Computed values

Within optPBE-vdW, Ga5Al3N8 (space group Amm2) (remark: doubtful: it includes the strain energy of another functional's geometry) is found to have an enthalpy of formation of -0.93 eV per atom.